## Li2CrInO4 (C2/m)
PBEsol results
hole mass (harmonic mean over directions): 3.165 m_e
highest zone-centre vibration of the computed cell: 604.4 cm⁻¹
largest spin moment on one atom: 2.482 μB

## CdLi2GeS2Te2 (Fmm2, no. 42)
PBEsol results
remark: doubtful
hole mass (harmonic mean over directions): 0.606 m_e